[r2SCAN] SbFeO3 (Pnma) (remark: not the ground state): net magnetic moment = 1.00 μB per atom
[WC] TaFe6Al (P4/mmm): net magnetic moment = 1.40 μB per atom
[rMS-RPBEl] Ti2CrMo (P4/mmm), constrained to the V2CrMo lattice: net magnetic moment = 0.53 μB per atom
[r2SCAN] B2 MnPd (Pm-3m), (001) biaxial strain, ε = -2.4% (remark: not the ground state): net magnetic moment = 2.31 μB per atom
[HSEsol] Fe2PtAl3 (P4/mmm), uniaxially strained by +2% along [100], zero transverse strain: net magnetic moment = 0.77 μB per atom
[HSE06+D3] C8H12Cl4N4O2V2 (P-1): net magnetic moment = 0.06 μB per atom
[r2SCAN] MoRh3Co2 (P-6m2): net magnetic moment = 0.80 μB per atom
[SCAN+rVV10] MnOs6Al5 (Cmmm): net magnetic moment = 0.18 μB per atom
[rMS-RPBEl] Tl4RuO4 (C2/m): net magnetic moment = 0.22 μB per atom
[HSE06] Heusler MnCo2Ge, (001) biaxial strain, ε = +0.8%: net magnetic moment = 1.34 μB per atom [experiment: unstrained MnCo2Ge (Heusler, Fm-3m): saturation moment per atom = 1.23 μB]
[r2SCAN] MnMoF6 (P63/mmc): net magnetic moment = 0.88 μB per atom
[PBEsol] CoNi3Se4 (P-43m), (110) biaxial strain, ε = -1%: net magnetic moment = 0.17 μB per atom
[MS-PBEl] CuMg3O4 (R-3m), constrained to the CdMg3O4 lattice: net magnetic moment = 0.12 μB per atom
[rVV10] C4H10Br2CuN10 (P-1), pressure: 8 GPa: net magnetic moment = 0.04 μB per atom
[N12] Mn2Fe3Co2Ni3 (P4/mmm): net magnetic moment = 1.01 μB per atom
[HSE06] MoCoPt2 (Pmm2), AFM ↑↓↑↓: net magnetic moment = 0.00 μB per atom